Compound & Case & Functional & Remark & Result \\
\hline
hydroxylated wurtzite ZnO(0001) (5.6 bridging OH nm⁻²) & reaction O-InCl2* + H2O → O-InCl(OH)* + HCl (co-reactant's ligand exchange; following O-H* + InCl3 → O-InCl2* + HCl; the grafted In is bonded to one O and one OH of the surface), 1.08 nm² supercell & rev-vdW-DF2//r²SCAN+rVV10 & not checked against measurements; the polar slab has an unscreened field & reactant adsorption energy (negative if bound) -1.22 eV; energy of reaction between isolated reactants and isolated products 0.75 eV; reaction energy at the most stable site found, from separated reactants to separated products 0.67 eV \\
clean Ge(111)-2×2 with adatoms & reaction In(CH3)3(g) → In(CH3)2* + CH3* (dissociative adsorption; In(CH3)2 goes to the Ge rest atom and CH3 to the Ge adatom) at an adatom and the nearest rest atom (bare Ge and bare Ge), 1.66 nm² cell & rev-vdW-DF2//r²SCAN+rVV10 & not checked against measurements & reactant adsorption energy (negative if bound) -0.76 eV; overall reaction energy, from the separated reactants to the product -1.40 eV \\
α-cristobalite SiO2(101) slab with 4.9 single Si–OH groups per square nanometer of surface & reaction O-Zr(NMe2)3* + H2S → O-Zr(NMe2)2(SH)* + HNMe2 (co-reactant's ligand exchange; following O-H* + Zr(NMe2)4 → O-Zr(NMe2)3* + HNMe2; the grafted Zr is bonded to one O and one OH of the surface), cell area 1.63 nm² & HSE06-D3(BJ)//r²SCAN+rVV10 & not checked against measurements; the starting surface has a lower form & E_ads before reaction (negative = bound) -0.52 eV; E(separated products) − E(separated reactants) -0.19 eV; reaction energy from separated reactants to separated products at the most favorable site found -0.57 eV; reaction energy ΔE_r before product desorption, referenced to the separated reactants -1.11 eV; E_des of the gas-phase product 0.92 eV \\
Si(111) slab whose topmost Si atoms each carry one H & reaction Si-H* + SiH(NMe2)3 → Si-SiH(NMe2)2* + HNMe2 (ligand exchange on a hydrogen-ended surface), cell area 1.15 nm² & HSE06-D3(BJ)//r²SCAN+rVV10 with a ωB97M-V cluster correction & not checked against measurements & E_ads before reaction (negative = bound) -0.63 eV; E(separated products) − E(separated reactants) 0.26 eV; reaction energy ΔE_r before product desorption, referenced to the separated reactants -0.16 eV; E_des of the gas-phase product 0.42 eV \\
(01-12)-oriented InF3 surface & ligand transfer F* + SiCl4 → Cl* + SiFCl3, which hands Cl to a top In atom (originally bonded to 6 F; already with 2 Cl in place of as many F), 1.17 nm² supercell & HSE06-D3(BJ)//r²SCAN+rVV10 & not checked against measurements & reactant adsorption energy before reaction (negative means binding) -0.51 eV \\
clean InN(0001)-2×2 with In adatoms & reaction NH3(g) → NH2* + H* (dissociative adsorption; NH2 goes to the In rest atom and H to the In adatom) at an adatom and the nearest rest atom (bare In and bare In), 1.30 nm² cell & RPBE//r²SCAN+rVV10 & not checked against measurements; its electronic state is in doubt & reactant adsorption energy (negative if bound) -0.71 eV \\
clean m-HfO2(-111) & etch step Cl2(g) → Cl (on 1 Hf and 1 O) + Cl (on 1 Hf), with the surface's Hf-O parted (Cl2 breaking its Cl-Cl bond), 1.31 nm² supercell & ωB97M-V//r²SCAN+rVV10 & not checked against measurements & reactant adsorption energy before reaction (negative means binding) -0.50 eV; reaction energy ΔE_r from the isolated reactants to the product -0.89 eV \\
clean (2×2)-reconstructed GaN(0001) with gallium adatoms & reaction B(C2H5)3(g) → B(C2H5)2* + C2H5* (dissociative adsorption; B(C2H5)2 goes to the Ga adatom and C2H5 to the Ga rest atom) at an adatom and the nearest rest atom (bare Ga and bare Ga), 1.05 nm² supercell & rev-vdW-DF2//r²SCAN+rVV10 & not checked against measurements & reactant adsorption energy (negative if bound) -0.63 eV; overall reaction energy, from the separated reactants to the product -0.31 eV \\